Calculated properties

Q: What does r2SCAN+rVV10 give for CsNa2Cu2Cl6 in P-1?
A: The volume per atom is 27 Å³ per atom.

Task: estimate the r²SCAN result for Mn2Pt9Cu in P4/mmm.
Answer: absolute local spin moment on Mn including SOC 4.04 μ_B

Task: estimate the r2SCAN+rVV10 result for C₈H₆O₆Pb in No. 2.
Answer: band-gap shift per unit pressure -55.5 meV/GPa, calculated volumetric deformation potential of the energy gap 1.46 eV, calculated logarithmic volume derivative of the minimum direct bandgap 0.14 eV and incompressibility K 26.4 GPa

Task: estimate the r²SCAN result for RuSbTe in P21.
Answer: hole effective mass at 2° from the a axis 0.92 m_e, effective hole mass parallel to b 1.1 m_e and valence-band hole effective mass at an angle of 2° to the reciprocal axis c* 3.5 m_e

Task: estimate the r²SCAN result for Mg2Ru5B4 in Pbam.
Answer: interband ε2 at 0.5 eV 38, interband ε2 at 0.75 eV 22, interband ε2 at 1 eV 13, interband ε2 at 1.25 eV 13, interband ε2 at 1.5 eV 17 and interband ε2 at 2 eV 19

Task: estimate the r2SCAN+rVV10 result for the barium aluminum plutonium sulfide Ba₂AlPuS₅ in No. 36.
Answer: absolute local spin moment on Pu including SOC 4.48 μ_B and total spin mag. moment incl. SO coupling 4.86 μB per formula unit

Task: estimate the r2SCAN+rVV10 result for Eu2TeI2 in R-3m.
Answer: ΔEf -1.9 eV/atom

Task: estimate the r²SCAN result for BaBiBS₄ in No. 12.
Answer: S 3p orbital occupancy per atom 4.7 and S 3p-band center vs. VBM (occupied states) -1.94 eV